Simulation summary

| Formula | Symmetry | System | Functional | Result |
|---|---|---|---|---|
| N7Nb2Ti3W2 | P3m1, #156 | Pb_W (site 2 of 2), Pb doping level: 12.5% | SOGGA | density of states within about 0.4 eV of the Fermi level 0.404 states/eV per atom |
| Bi2PtSe | R-3m, #166 | - | HSE06 | density of states within about 0.4 eV of the Fermi level 0.418 states/eV per atom |
| D019 Co3Mo | - | W_Co, on 1 of 18 sublattice sites | BEEF-vdW | density of states within about 0.4 eV of the Fermi level 1.011 states/eV per atom; spin polarisation near the Fermi level -4.43 %; net spin moment of the cell 6.504 μB; largest spin moment on one atom 0.670 μB |
| Sc3As2Te | P63/mmc | neutral As vacancy, 48-atom cell | PBEsol | density of states within about 0.4 eV of the Fermi level 0.361 states/eV per atom |
| CGeSi6 | R3m, #160 | Ga_Ge, on 1 of 4 sublattice sites | optPBE-vdW | density of states within about 0.4 eV of the Fermi level 0.128 states/eV per atom |
| CrRh3 | Pm-3m | Pt substituting for Rh, 8.33% Pt | PBEsol | density of states within about 0.4 eV of the Fermi level 0.970 states/eV per atom; spin polarisation near the Fermi level 36.47 %; net spin moment of the cell 5.143 μB; largest spin moment on one atom 1.791 μB |
| V7Rh | Im-3m | Au substituting for Rh, 1 in 4 | HSE06 | density of states within about 0.4 eV of the Fermi level 0.864 states/eV per atom |
| Hf5N6Y | C2/m, #12 | neutral N_i, 36 atoms per supercell | r2SCAN | density of states within about 0.4 eV of the Fermi level 0.224 states/eV per atom |
| C6Hf7N2Ta | Cm, #8 | - | HSE06 | density of states within about 0.4 eV of the Fermi level 0.174 states/eV per atom |
| Pb3SbZr5 | P63/mcm, #193 | Mg_Pb, on 1 of 12 sublattice sites | LDA | density of states within about 0.4 eV of the Fermi level 0.619 states/eV per atom |
| ordered TiNiGe0.75Si0.25 | Pm, #6 | - | optB88-vdW | density of states within about 0.4 eV of the Fermi level 0.556 states/eV per atom |
| inverse Heusler Mn2CoGa | F-43m | Al substituting for Co, 1 in 8 | r2SCAN | density of states within about 0.4 eV of the Fermi level 0.401 states/eV per atom; spin polarisation near the Fermi level -9.19 %; net spin moment of the cell 67.72 μB; largest spin moment on one atom 3.834 μB |